Calculated properties

Calculations on the (0001) trigonal LaHfSbO6 surface in P312, trigonal with r2SCAN yield a NH3 adsorption energy at a metal or metalloid cation site of -1.09 eV. With r2SCAN, we obtain for the (1 1 -1) monoclinic ordered Mg0.25Zn0.75O surface in Cm, monoclinic a NH3 adsorption energy at a metal or metalloid cation site of -1.33 eV. With r2SCAN+U, we obtain for the (1 0 1) melilite Sr2CoGe2O7 surface a NH3 adsorption energy at a metal or metalloid cation site of -1.33 eV. With r2SCAN+U, we obtain for the (131) surface of Ca5VO6 in C2/m a NH3 adsorption energy at a metal or metalloid cation site of -0.68 eV.